DFT results

When As on the Ge site (As_{Ge}) (next to 2 Ge and 6 Sc) in ScGe₂ (scandium digermanide) [Cmcm, #63] (1 out of 36) is calculated with AM05 (remark: doubtful), the density of states within about 0.4 eV of the Fermi energy is 0.385 states/eV per atom.